First-principles data

Crystal; Space group; Case; Functional; DOS near EF (about ±0.4 eV) [states/eV per atom]
Ta2Ru3Co3; P-4m2; -; LDA; 1.132
BaSr4Zn; P4/mmm; Al substituting for Zn, 1 in 4; HSE06; 1.003